{"formula": "MgZr₄Sc", "sg": "No. 65", "xc": "PET-MAD-S 1.6 (machine-learned potential)", "remark": "without LO-TO splitting", "highest Γ-point phonon frequency [1/cm]": 246}
{"formula": "Te2Se", "sg": "P63mc", "case": "+1% uniaxial strain along [1-100]", "xc": "DFT-LDA", "remark": "without LO-TO splitting", "highest Γ-point phonon frequency [1/cm]": 194}
{"formula": "nickel(II) telluride", "sg": "No. 166", "xc": "BEEF-vdW", "remark": "without LO-TO splitting", "highest Γ-point phonon frequency [1/cm]": 229}
{"formula": "La₂SeO₅", "sg": "No. 39", "case": "at 8 GPa", "xc": "DFT (PBEsol)", "remark": "without LO-TO splitting", "highest Γ-point phonon frequency [1/cm]": 811}
{"formula": "phi-In₂Ag", "case": "-1% biaxial strain in the (001) plane", "xc": "DFT (PBEsol)", "remark": "without LO-TO splitting", "highest Γ-point phonon frequency [1/cm]": 171}
{"formula": "beryllium oxide", "sg": "No. 223", "xc": "DFT (PBEsol)", "remark": "without LO-TO splitting", "highest Γ-point phonon frequency [1/cm]": 1020, "experiment": "BeO (bromellite, P63mc): highest zone-centre phonon 1097 cm⁻¹ (Raman)"}
{"formula": "vanadium monoxide", "sg": "No. 129", "xc": "DFT (PBEsol)", "remark": "without LO-TO splitting", "highest Γ-point phonon frequency [1/cm]": 488}
{"formula": "InGa3SbAs3", "sg": "Pm", "xc": "DFT (PBEsol)", "remark": "without LO-TO splitting", "highest Γ-point phonon frequency [1/cm]": 247}
{"formula": "CsSn2F5", "sg": "I4/mmm", "case": "on the lattice of CsPb2F5", "xc": "DFT (PBEsol)", "remark": "without LO-TO splitting", "highest Γ-point phonon frequency [1/cm]": 305}
{"formula": "tetragonal yttrium dicarbide", "sg": "No. 139", "case": "-1% uniaxial strain along [110]", "xc": "DFT (r2SCAN)", "remark": "without LO-TO splitting", "highest Γ-point phonon frequency [1/cm]": 1678}
{"formula": "IrTiP", "sg": "No. 216", "case": "at 2 GPa", "xc": "DFT (PBEsol)", "remark": "without LO-TO splitting", "highest Γ-point phonon frequency [1/cm]": 295}
{"formula": "MgGa2GeN4", "sg": "I-42m", "case": "-0.5% uniaxial strain along [001]", "xc": "DFT (r2SCAN)", "remark": "without LO-TO splitting", "highest Γ-point phonon frequency [1/cm]": 729}
{"formula": "CaSrNCl", "sg": "No. 166", "xc": "PET-OMAD-S+D3(BJ) (machine-learned potential)", "remark": "without LO-TO splitting", "highest Γ-point phonon frequency [1/cm]": 507}
{"formula": "Ta4Nb4NiPd3", "sg": "I4mm", "case": "at 3 GPa", "xc": "DFT (r2SCAN)", "remark": "without LO-TO splitting", "highest Γ-point phonon frequency [1/cm]": 259}
{"formula": "Ca3SnF2", "sg": "Cmcm", "case": "+1.6% biaxial strain in the (001) plane", "xc": "DFT (r2SCAN)", "remark": "without LO-TO splitting", "highest Γ-point phonon frequency [1/cm]": 407}
{"formula": "NbSrNO₂", "sg": "No. 99", "case": "+4.5% shear strain between [100] and [001]", "xc": "DFT (r2SCAN)", "remark": "without LO-TO splitting", "highest Γ-point phonon frequency [1/cm]": 836}